Ba4Ca5Se3Te6 (space group C2) by r2SCAN0 (remark: doubtful: it includes the strain energy of another functional's geometry) → excess enthalpy over a mechanical mixture of P-3m1 Ca3SeTe2 and P-3m1 Ba3SeTe2 51.22 meV/atom